Computed values

Calculations on Imma Zn2SnO4(010) [spinel (110)] on R3m GeTe(11-20) with r2SCAN+rVV10 yield a work of separation W_sep of 1.40 J m-2, a shortest nearest-neighbor distance across the interface of 1.91 angstrom and an interface dipole of -0.50 eV.